[rev-vdW-DF2] NH2 adsorbed on Mo(110) precovered with 3.6 PF3 per nm², 1.12 nm² cell: net Bader charge on the adsorbate = -0.45 e, work function change on adsorption = -0.02 eV, highest harmonic wavenumber of the adsorbate = 3406 cm-1